DFT (r2SCAN) gives Mn at the Σ5 (001) twist grain boundary in fcc Ir (one solute atom per 0.74 nm²) (remark: only its sign was checked against measurements) a Rice-Wang change in cleavage work per impurity atom (negative when embrittling), impurity left in place on cleavage of -0.14 eV and a change in the Griffith work of interfacial separation due to the solute (solute left at the site where cleavage finds it) of -0.03 J m⁻². DFT (r2SCAN) predicts that manganese at the coincidence-lattice interface of molybdenum (110) with the titanium-terminated (111) face of TiN (one solute atom per 0.98 nm², with TiN strained 0.2% and -2.7% to fit a 14:13 surface-cell match at 0.8° rotation) (remark: this method missed its lab check; an idealized interface, with no sites tried inside the TiN) has a Δ(2γ_int) per solute atom in the Rice-Wang model, solute on the Mo fracture surface (negative = embrittling) of -0.57 eV and a change in ideal work of separation per area, solute remaining on the Mo surface of -0.09 J m⁻². DFT (PBEsol) gives hcp Ru (11-23)[1-100] symmetric tilt grain boundary containing P (solute coverage of one atom per 0.83 nm²) (remark: only its sign in r2SCAN was checked against measurements) a Rice-Wang change in cleavage work per impurity atom (negative when embrittling), impurity left in place on cleavage of -1.52 eV. DFT (r2SCAN) gives interstitial O at the Σ9 (221)[1-10] symmetric tilt grain boundary in fluorite CoSi2 (one solute atom per 1.27 nm²) (remark: not checked against measurements) a Rice-Wang change in cleavage work per impurity atom (negative when embrittling), impurity at its minimum-energy site on either cleaved surface of -1.39 eV, a ΔW_sep per unit area with the solute on its preferred fracture surface, at the most stable site of -0.18 J m⁻² and a ΔE_seg,surf vs interstitial site in bulk CoSi2, most stable site on either fracture surface, negative if bound of -2.57 eV. DFT (r2SCAN) gives P at the Σ9 (221)[1-10] symmetric tilt grain boundary in bcc Mo (one solute atom per 0.89 nm²) (remark: only its sign was checked against measurements) a Rice-Wang change in cleavage work per impurity atom (negative when embrittling), impurity at its minimum-energy site on either cleaved surface of -0.53 eV and a ΔW_sep per unit area with the solute on its preferred fracture surface, at the most stable site of -0.10 J m⁻². RPBE gives oxygen at the Σ9 (221)[1-10] symmetric tilt grain boundary in fcc copper (solute coverage of one atom per 0.77 nm²) (remark: only its sign in r2SCAN was checked against measurements) a Rice-Wang change in cleavage work per impurity atom (negative when embrittling), impurity at its minimum-energy site on either cleaved surface of -1.31 eV. DFT (r2SCAN) gives tungsten at the Σ9 (221)[1-10] symmetric tilt grain boundary in fcc rhodium (solute coverage of one atom per 0.87 nm²) (remark: only its sign was checked against measurements; the host has moments that may be an artifact) a Rice-Wang change in cleavage work per impurity atom (negative when embrittling), impurity at its minimum-energy site on either cleaved surface of -0.20 eV and a ΔW_sep per unit area with the solute on its preferred fracture surface, at the most stable site of -0.04 J m⁻². RPBE gives interstitial N at the coincidence interface of tetragonal WSi2(110) with Ti-terminated TiN(111) (one solute atom per 0.71 nm², with TiN strained 1.2% and 0.4% to fit a 4:9 surface-cell match at 0.2° rotation) (remark: the same calculation in r2SCAN missed its lab check; an idealized interface, with no sites tried inside the TiN; the conductor would break within itself first) a Rice-Wang embrittlement energy per solute atom, signed negative for embrittlers and positive for cohesion enhancers, solute ending up on the WSi2 fracture surface of -0.76 eV. DFT (r2SCAN) gives Cl substituting for Ir at the Σ5 (310)[001] symmetric tilt grain boundary in CsCl-type IrAl (one solute atom per 0.85 nm²) (remark: not checked against measurements) a Rice-Wang change in cleavage work per impurity atom (negative when embrittling), impurity at its minimum-energy site on either cleaved surface of -3.82 eV, a ΔW_sep per unit area with the solute on its preferred fracture surface, at the most stable site of -0.72 J m⁻² and a fracture-surface segregation energy, lowest over the sites of both surfaces, relative to substitutional solute in bulk IrAl (negative = attractive) of -6.06 eV. DFT (r2SCAN) predicts that N at the Ir(111)/TaN(0001) coincidence interface with Ta-terminated WC-type TaN (one solute atom per 1.02 nm², with TaN strained 2.7% and 2.7% to fit a 16:13 surface-cell match at 13.9° rotation) (remark: this method missed its lab check; an idealized interface, with no sites tried inside the TaN; the host has moments that may be an artifact; the conductor would break within itself first) has a Rice-Wang embrittlement energy per solute atom, signed negative for embrittlers and positive for cohesion enhancers, solute ending up on the TaN fracture surface of -2.79 eV and a solute-induced change in the work of separation per unit area, with the solute left on the TaN fracture surface of -0.44 J m⁻². DFT (r2SCAN) gives As-for-Si substitution at the (103)[010] symmetric tilt grain boundary in MoSi2 with the C11b structure (solute coverage of one atom per 0.99 nm²) (remark: not checked against measurements) a Rice-Wang change in cleavage work per impurity atom (negative when embrittling), impurity left in place on cleavage of -1.12 eV, a change in the Griffith work of interfacial separation due to the solute (solute left at the site where cleavage finds it) of -0.18 J m⁻² and a free-surface segregation energy ΔE_seg^FS in MoSi2, relative to the solute on a substitutional bulk site, with the solute where cleavage leaves it (negative = segregation favored) of -1.23 eV. DFT (r2SCAN) predicts that Si substituting for Ru at the Σ5 (210)[001] symmetric tilt grain boundary in CsCl-type RuAl (one solute atom per 1.19 nm²) (remark: not checked against measurements; the host has moments that may be an artifact) has a Rice-Wang change in cleavage work per impurity atom (negative when embrittling), impurity at its minimum-energy site on either cleaved surface of -0.89 eV, a ΔW_sep per unit area with the solute on its preferred fracture surface, at the most stable site of -0.12 J m⁻² and a fracture-surface segregation energy, lowest over the sites of both surfaces, relative to substitutional solute in bulk RuAl (negative = attractive) of -3.21 eV. RPBE predicts that fcc Al Σ7 (321)[-111] symmetrical tilt boundary containing Cd (solute coverage of one atom per 1.19 nm²) (remark: only its sign in r2SCAN was checked against measurements) has a Rice-Wang change in cleavage work per impurity atom (negative when embrittling), impurity at its minimum-energy site on either cleaved surface of -0.46 eV. RPBE predicts that manganese substituting for aluminum at the (211) twin boundary in θ-CuAl2 (solute coverage of one atom per 0.74 nm²) (remark: not checked against measurements) has a Rice-Wang change in cleavage work per impurity atom (negative when embrittling), impurity at its minimum-energy site on either cleaved surface of 0.27 eV. DFT (r2SCAN) gives B at the Mo(110)/N-terminated wurtzite AlN(000-1) coincidence interface (one solute atom per 0.84 nm², with AlN strained 1.4% and -0.6% to fit a 6:5 surface-cell match at 19.5° rotation) (remark: this method missed its lab check; an idealized interface, with no sites tried inside the AlN; includes a transfer of charge that parted faces wouldn't have) a Rice-Wang embrittlement energy per solute atom, signed negative for embrittlers and positive for cohesion enhancers, solute ending up on the AlN fracture surface of -3.84 eV and a solute-induced change in the work of separation per unit area, with the solute left on the AlN fracture surface of -0.73 J m⁻². DFT (PBEsol) gives Sb substituting for Si at the coincidence interface of B20 CoSi(001) with Ta-terminated WC-type TaN(0001) (one solute atom per 1.54 nm², with TaN strained -0.5% and -1.5% to fit a 8:21 surface-cell match at 0° rotation) (remark: the same calculation in r2SCAN missed its lab check; an idealized interface, with no sites tried inside the TaN; the interface was relaxed in a higher electronic state; the conductor would break within itself first) a Rice-Wang embrittlement energy per solute atom, signed negative for embrittlers and positive for cohesion enhancers, solute ending up on the TaN fracture surface of -0.86 eV. DFT (r2SCAN) predicts that Cl substituting for Co at the coincidence interface of Si-terminated CoSi2(111) with Ta-terminated WC-type TaN(0001) (one solute atom per 0.86 nm², with TaN strained -2.2% and -2.2% to fit a 7:12 surface-cell match at 10.9° rotation) (remark: this method missed its lab check; an idealized interface, with no sites tried inside the TaN; the conductor would break within itself first) has a Rice-Wang embrittlement energy per solute atom, signed negative for embrittlers and positive for cohesion enhancers, solute ending up on the CoSi2 fracture surface of -3.64 eV and a solute-induced change in the work of separation per unit area, with the solute left on the CoSi2 fracture surface of -0.68 J m⁻². DFT (PBEsol) predicts that interstitial H at the coincidence interface of B20 CoSi(001) with TiN(001) (one solute atom per 0.77 nm², with TiN strained -2.4% and -2.4% to fit a 4:9 surface-cell match at 0° rotation) (remark: the same calculation in r2SCAN missed its lab check; an idealized interface, with no sites tried inside the TiN; the interface was relaxed in a higher electronic state) has a Rice-Wang embrittlement energy per solute atom, signed negative for embrittlers and positive for cohesion enhancers, solute ending up on the TiN fracture surface of 0.36 eV. DFT (r2SCAN) predicts that B at the Rh(111)/TaN(0001) coincidence interface with N-terminated WC-type TaN (one solute atom per 1.00 nm², with TaN strained 1.5% and 1.5% to fit a 16:13 surface-cell match at 13.9° rotation) (remark: this method missed its lab check; an idealized interface, with no sites tried inside the TaN; the host has moments that may be an artifact; the fracture surfaces are metastable) has a Rice-Wang embrittlement energy per solute atom, signed negative for embrittlers and positive for cohesion enhancers, solute ending up on the TaN fracture surface of -0.97 eV and a solute-induced change in the work of separation per unit area, with the solute left on the TaN fracture surface of -0.16 J m⁻². DFT (PBEsol) predicts that substitutional Ta on the Al site at the Σ5 (210)[001] symmetric tilt grain boundary in L1₂-ordered Al3Sc (solute coverage of one atom per 1.12 nm²) (remark: not checked against measurements) has a Rice-Wang change in cleavage work per impurity atom (negative when embrittling), impurity at its minimum-energy site on either cleaved surface of 0.30 eV. DFT (PBEsol) gives the (114)[1-10] symmetric tilt GB of C11b WSi2 with an interstitial F solute (solute coverage of one atom per 0.82 nm²) (remark: not checked against measurements) a Rice-Wang change in cleavage work per impurity atom (negative when embrittling), impurity at its minimum-energy site on either cleaved surface of -3.47 eV. RPBE gives S at the coincidence interface of Ru(0001) with β-Si3N4(0001) (one solute atom per 1.58 nm², matched at 25:3 surface cells, rotated by 30°, Si3N4 strained by 2.6% and 2.6%) (remark: the same calculation in r2SCAN missed its lab check; an idealized interface, with no sites tried inside the Si3N4) a Δ(2γ_int) per solute atom in the Rice-Wang model, solute on the Ru fracture surface (negative = embrittling) of -2.10 eV. DFT (r2SCAN) gives H at the Cu(111)/TaN(0001) coincidence interface with N-terminated WC-type TaN (one solute atom per 0.66 nm², with TaN strained -0.6% and -0.6% to fit a 4:3 surface-cell match at 30° rotation) (remark: this method missed its lab check; an idealized interface, with no sites tried inside the TaN; the fracture surfaces are metastable) a Δ(2γ_int) per solute atom in the Rice-Wang model, solute on the Cu fracture surface (negative = embrittling) of -0.83 eV and a change in ideal work of separation per area, solute remaining on the Cu surface of -0.20 J m⁻². DFT (r2SCAN) predicts that Cl on a Ni site at the Σ5 (310)[001] symmetric tilt grain boundary of CaF2-type NiSi2 (solute coverage of one atom per 0.92 nm²) (remark: not checked against measurements; a lower, rearranged form isn't counted; the fracture surfaces are metastable; the cut leaves faces that lie above the crystal's plain ones) has a Rice-Wang change in cleavage work per impurity atom (negative when embrittling), impurity at its minimum-energy site on either cleaved surface of -3.82 eV, a ΔW_sep per unit area with the solute on its preferred fracture surface, at the most stable site of -0.67 J m⁻² and a fracture-surface segregation energy, lowest over the sites of both surfaces, relative to substitutional solute in bulk NiSi2 (negative = attractive) of -7.03 eV. DFT (r2SCAN) predicts that N segregant at the coincidence interface between Cu(111) and β-Si3N4(0001) (one solute atom per 0.50 nm², with Si3N4 strained -0.3% and -0.3% to fit a 9:1 surface-cell match at 0° rotation) (remark: this method missed its lab check; an idealized interface, with no sites tried inside the Si3N4; may not be fully relaxed; the conductor would break within itself first; the fracture surfaces are metastable) has a Δ(2γ_int) per solute atom in the Rice-Wang model, solute on the Cu fracture surface (negative = embrittling) of 0.61 eV and a change in ideal work of separation per area, solute remaining on the Cu surface of 0.20 J m⁻². DFT (r2SCAN) predicts that interstitial N at the coincidence interface of B20 CoSi(001) with bcc Ta(110) (1.15 nm² of interface per solute atom, supercell with 6:15 surface cells, rotation angle 1°, in-plane strains in Ta of 2.7% and -3.2%) (remark: this method missed its lab check; an idealized interface, with no sites tried inside the Ta; the host has moments that may be an artifact; the interface was relaxed in a higher electronic state; the conductor would break within itself first) has a Rice-Wang embrittlement energy per solute atom, signed negative for embrittlers and positive for cohesion enhancers, solute ending up on the CoSi fracture surface of 2.06 eV and a solute-induced change in the work of separation per unit area, with the solute left on the CoSi fracture surface of 0.29 J m⁻². DFT (r2SCAN) predicts that interstitial C at the coincidence interface of tetragonal MoSi2(110) with bcc Ta(110) (one solute atom per 1.06 nm², matched at 3:7 surface cells, rotated by 24.7°, Ta strained by 1.4% and -3.1%) (remark: this method missed its lab check; an idealized interface, with no sites tried inside the Ta; the conductor would break within itself first) has a Δ(2γ_int) per solute atom in the Rice-Wang model, solute on the Ta fracture surface (negative = embrittling) of -0.90 eV and a change in ideal work of separation per area, solute remaining on the Ta surface of -0.14 J m⁻². DFT (r2SCAN) predicts that Al substituting for Si at the coincidence interface of C54 TiSi2(001) with Si-terminated 3C-SiC(111) (1 solute atom/0.59 nm², supercell matching 3:7 surface cells, rotation θ = 10.7°, ε(SiC) = 1.6%, 1%, with a < b < c) (remark: this method missed its lab check; an idealized interface, with no sites tried inside the SiC; includes a transfer of charge that parted faces wouldn't have) has a Rice-Wang embrittlement energy per solute atom, signed negative for embrittlers and positive for cohesion enhancers, solute ending up on the SiC fracture surface of -0.24 eV and a solute-induced change in the work of separation per unit area, with the solute left on the SiC fracture surface of -0.07 J m⁻². DFT (PBEsol) predicts that Zn at the Rh/TiN coincidence phase boundary with (111) planes facing each other and Ti-terminated TiN (one solute atom per 1.00 nm², with TiN strained -0.4% and -0.4% to fit a 16:13 surface-cell match at 13.9° rotation) (remark: the same calculation in r2SCAN missed its lab check; an idealized interface, with no sites tried inside the TiN; the conductor would break within itself first) has a Δ(2γ_int) per solute atom in the Rice-Wang model, solute on the Rh fracture surface (negative = embrittling) of -0.52 eV. DFT (r2SCAN) gives interstitial H at the Σ3 (112)[1-10] symmetric tilt grain boundary in CsCl-type NiAl (one solute atom per 0.80 nm²) (remark: not checked against measurements) a Rice-Wang change in cleavage work per impurity atom (negative when embrittling), impurity left in place on cleavage of -0.80 eV, a change in the Griffith work of interfacial separation due to the solute (solute left at the site where cleavage finds it) of -0.16 J m⁻² and a segregation energy to the free surface from an interstitial site in bulk NiAl, solute left where cleavage leaves it (negative if bound) of -1.15 eV. RPBE predicts that O on the N site at the (11-21) twin boundary in WC-type TaN (solute coverage of one atom per 0.66 nm²) (remark: not checked against measurements) has a Rice-Wang change in cleavage work per impurity atom (negative when embrittling), impurity at its minimum-energy site on either cleaved surface of -1.59 eV. RPBE gives Si substituting for Ni at the coincidence interface of NiAl(110) with Si-terminated 3C-SiC(111) (one solute atom per 1.16 nm², with SiC strained 1.4% and -0.6% to fit a 10:14 surface-cell match at 10.9° rotation) (remark: the same calculation in r2SCAN missed its lab check; an idealized interface, with no sites tried inside the SiC; includes a transfer of charge that parted faces wouldn't have) a Rice-Wang embrittlement energy per solute atom, signed negative for embrittlers and positive for cohesion enhancers, solute ending up on the SiC fracture surface of -0.88 eV.